a shorted capacitor of wurtzite Al0.67Sc0.33N (0001) between Ti-ended TiN(111) electrodes, 8 cation planes thick, ordered alloy with zigzag chains of the rarer cation, rock-salt TiN strained to fit the film, single domain, with In in place of all the outermost cations at its top interface, polarized toward the top interface, planes counted from the interface that the polarization points away from | r²SCAN+rVV10 (remark: not checked against measurements; the electrode is strained by up to 5.6%; an interface reacted) | out-of-plane polar cation–anion displacement δz in cation plane 7 0.55 Å | out-of-plane polar cation–anion displacement δz in cation plane 8 -1.68 Å
a shorted capacitor of wurtzite GaN (0001) between RuO2-ended SrRuO3(001) electrodes, 8 cation planes thick, cubic perovskite SrRuO3 strained to fit the film, single domain, planes counted from the interface that the polarization points away from | r²SCAN+rVV10 (remark: not checked against measurements; an electrode reconstructed; an interface reacted) | out-of-plane polar cation–anion displacement δz in cation plane 7 0.62 Å | out-of-plane polar cation–anion displacement δz in cation plane 8 0.62 Å